Computed values

- (101)-oriented α-cristobalite SiO2 with a single-silanol surface concentration of 4.9 × 10¹⁴ cm⁻², Hf atom (bonded to 4 O, and to O of the surface) of intact adsorbed Hf(OEt)4, coverage 0.61 per nm²: r²SCAN ΔSCF on r²SCAN+rVV10 geometries (remark: not checked against measurements; at best metastable, as a reacted form is lower; less sure for a transition metal in a compound) core-level Hf 4f7/2 binding-energy shift (relative to Hf bonded to 4 O in gaseous Hf(OEt)4) 0.17 eV, initial-state part of the Hf 4f7/2 shift (relative to Hf bonded to 4 O in gaseous Hf(OEt)4) 0.77 eV, final-state (screening) part of the Hf 4f7/2 shift (relative to Hf bonded to 4 O in gaseous Hf(OEt)4) -0.60 eV
- bare monoclinic HfO2(001), surface Hf atom (bonded to 6 O, and to O of the adsorbate; 1.1 Å below the adsorbate-free surface's top heavy atom) beside intact adsorbed EtOH, coverage 0.95 per nm²: PBEsol ΔSCF on r²SCAN+rVV10 geometries (remark: its lab check passed, but had no case like this; the surface is metastable, as it has a lower form; at best metastable, as a reacted form is lower; less sure for a transition metal in a compound) XPS chemical shift of Hf 4f7/2 from the substrate component 0.12 eV